Q: What does r²SCAN+rVV10 give for CoTa2S6 [No. 12]?
A: The theoretical monolayer band gap is 0.19 eV, the theoretical minimum vertical band gap of the free-standing layer is 0.21 eV and the theoretical monolayer band gap with spin-orbit coupling is 0.20 eV.

Task: estimate the HSE06 result for Y(SH)2I [No. 11].
Answer: theoretical monolayer band gap 3.30 eV

Task: estimate the HSE06 result for C4H3Cl4O4Rb [No. 2].
Answer: theoretical monolayer band gap 5.95 eV

Q: What does HSE06 give for CuP4S3Br [No. 2]?
A: The theoretical monolayer band gap is 2.95 eV.